Computed values

With r²SCAN, we obtain for YRh<sub>2</sub>Si in P6<sub>3</sub>/mmc a free-carrier plasma frequency of 3.1 eV, an rms Fermi velocity √⟨v_F²⟩ of 0.49 ×10⁶ m/s, an electron–phonon coupling-weighted log-average phonon energy ħω_log of 15 meV, a ħω̄_2 of 21 meV, an Eliashberg function moment 2∫ω α²F(ω) dω of 130 meV² and a median phonon energy weighted by α²F(ω)/ω of 15 meV. With r²SCAN, we obtain for Ta<sub>4</sub>Nb in I4/m a free-carrier plasma frequency of 7.8 eV, an rms Fermi velocity √⟨v_F²⟩ of 0.58 ×10⁶ m/s, a total DOS at the Fermi level (both spins) of 1.27 per eV per atom, an EPC constant λ of 1.10, a λ<sub>tr</sub> of 1.04 and a phonon energy ħω where cumulative λ<sub>tr</sub>(ω) reaches λ<sub>tr</sub>/2 of 13 meV. With r²SCAN, we obtain for YNiIn in P-62m a free-carrier plasma frequency of 3.8 eV, an rms Fermi velocity √⟨v_F²⟩ of 0.34 ×10⁶ m/s, a total DOS at the Fermi level (both spins) of 0.94 per eV per atom, an EPC constant λ of 0.60, a λ<sub>tr</sub> of 0.58 and a phonon energy ħω where cumulative λ<sub>tr</sub>(ω) reaches λ<sub>tr</sub>/2 of 15 meV. With r²SCAN, we obtain for Sc<sub>6</sub>InS<sub>4</sub> in Cmcm a plasma frequency along the a axis of 2.6 eV, an ω<sub>p</sub> (E ∥ b) of 2.3 eV and a Drude plasma energy ħω_p in the c direction of 1.5 eV. Calculations on BaPdIn6 in P4/mmm with r²SCAN yield a plasma frequency along the a axis of 5.8 eV and a Drude plasma energy ħω_p in the c direction of 3.5 eV. Calculations on TiW<sub>3</sub> in P4/mmm with PBEsol+SOC yield a plasma frequency along the a axis of 6.8 eV and a Drude plasma energy ħω_p in the c direction of 6.9 eV. With PBEsol+SOC, we obtain for YAu in Cmcm a plasma frequency along the a axis of 3.9 eV, an ω<sub>p</sub> (E ∥ b) of 3.2 eV and a Drude plasma energy ħω_p in the c direction of 3.4 eV. With r²SCAN, we obtain for CrB-type VB in Cmcm a free-carrier plasma frequency of 4.2 eV, an rms Fermi velocity √⟨v_F²⟩ of 0.45 ×10⁶ m/s, a total DOS at the Fermi level (both spins) of 0.29 per eV per atom, an EPC constant λ of 0.20, a λ<sub>tr</sub> of 0.20 and a phonon energy ħω where cumulative λ<sub>tr</sub>(ω) reaches λ<sub>tr</sub>/2 of 40 meV. Calculations on Ta<sub>5</sub>As<sub>4</sub> in I4/m with PBEsol+SOC yield a plasma frequency along the a axis of 2.2 eV and a Drude plasma energy ħω_p in the c direction of 3.0 eV. With PBEsol+SOC, we obtain for SrAu2Ga2 in P4/nmm a plasma frequency along the a axis of 5.4 eV and a Drude plasma energy ħω_p in the c direction of 3.1 eV. Calculations on Mg<sub>2</sub>IrAg<sub>2</sub> in I4/mmm with r²SCAN yield a free-carrier plasma frequency of 6.2 eV, an rms Fermi velocity √⟨v_F²⟩ of 0.93 ×10⁶ m/s, a total DOS at the Fermi level (both spins) of 0.28 per eV per atom, an EPC constant λ of 0.21, a λ<sub>tr</sub> of 0.21 and a phonon energy ħω where cumulative λ<sub>tr</sub>(ω) reaches λ<sub>tr</sub>/2 of 11 meV. With PBEsol+SOC, we obtain for Ni<sub>2</sub>AuSn<sub>4</sub> in R-3m a free-carrier plasma frequency of 5.7 eV, an rms Fermi velocity √⟨v_F²⟩ of 0.78 ×10⁶ m/s, an electron–phonon coupling-weighted log-average phonon energy ħω_log of 12 meV, a ħω̄_2 of 15 meV, an Eliashberg function moment 2∫ω α²F(ω) dω of 68 meV² and a median phonon energy weighted by α²F(ω)/ω of 13 meV. Calculations on Sc<sub>5</sub>MgZn<sub>6</sub> in Immm with r²SCAN yield a plasma frequency along the a axis of 3.7 eV, an ω<sub>p</sub> (E ∥ b) of 2.8 eV and a Drude plasma energy ħω_p in the c direction of 3.8 eV. With r²SCAN, we obtain for LaCu4P3 in P4/nmm a plasma frequency along the a axis of 3.2 eV and a Drude plasma energy ħω_p in the c direction of 2.7 eV. With PBEsol+SOC, we obtain for In<sub>3</sub>Te<sub>4</sub> in R-3m a free-carrier plasma frequency of 3.2 eV, an rms Fermi velocity √⟨v_F²⟩ of 0.75 ×10⁶ m/s, a total DOS at the Fermi level (both spins) of 0.21 per eV per atom, an EPC constant λ of 0.42, a λ<sub>tr</sub> of 0.48 and a phonon energy ħω where cumulative λ<sub>tr</sub>(ω) reaches λ<sub>tr</sub>/2 of 6.8 meV. Calculations on Sc<sub>3</sub>Zn<sub>3</sub>N in Fd-3m with r²SCAN yield a free-carrier plasma frequency of 1.6 eV, an rms Fermi velocity √⟨v_F²⟩ of 0.20 ×10⁶ m/s, an electron–phonon coupling-weighted log-average phonon energy ħω_log of 23 meV, a ħω̄_2 of 28 meV, an Eliashberg function moment 2∫ω α²F(ω) dω of 210 meV² and a median phonon energy weighted by α²F(ω)/ω of 21 meV.